DFT results

crystal & space group & functional & result & experimental value \\
\hline
CsScBr$_{3}$ & P6$_{3}$/mmc, No. 194 & r2SCAN+rVV10, from the optical spectrum & free-carrier plasma energy 1.99 eV & - \\
CsSeCN & R3m, No. 160 & r2SCAN+rVV10 & volume 35.5 Å^3/atom & - \\
SrMg5SbAs3 & P3m1 & r2SCAN+rVV10 & minimum energy separation to the next conduction band for states near the CBM 0.12 eV; limited electron density-of-states effective mass 1.63 m0 & - \\
wurtzite AlP & P6$_{3}$mc, No. 186 & PBEsol, quasi-harmonic to first order & direction-averaged linear CTE at room temperature from PBEsol 2.9 ppm/°C; average linear thermal expansion coefficient from 300 to 1000 K calculated with PBEsol 4.0 ppm/°C; PBEsol Grüneisen parameter γ at room temperature 0.45 & AlP (zinc blende, F-43m): linear thermal expansion coefficient = 4.5 10⁻⁶/K \\
Sb$_{2}$SiO$_{5}$ & P2$_{1}$/c, No. 14 & DFT (r2SCAN) & volume 16.3 Å^3/atom & - \\
1T-GeS2 & P-3m1 & r2SCAN+D4 & magnetic moment per atom 0.00 μB/atom & - \\
cubic VFeSb & - & hybrid DFT (HSE06) & calculated E$_{gap}$ 0.00 eV & - \\
NaCaP & P$\bar{6}$2m, No. 189 & a fit to the RPA's screening (on r2SCAN's bands) & screening wave vector 1.17 Å⁻¹ & - \\